Computed values

compound; system; functional; remark; log10 of the rate constant of molecular desorption in s⁻¹ (250 °C)
amorphous Al₂O₃ with 7.2 OH/nm²; "MoO2Cl2 adsorbed on a full inhibitor layer of butyl(dimethylamino)dimethylsilane (bound by SiMe2(nBu)(NMe2) + H* → SiC6H15* + C2H7N; 2.7 per nm²), A = 1.11 nm² per cell"; transition-state theory on ωB97M-V//r²SCAN+rVV10; "not checked against measurements; one patch of a glass that a learned potential made; the slab has a lower form; with estimated vibrations"; 13.0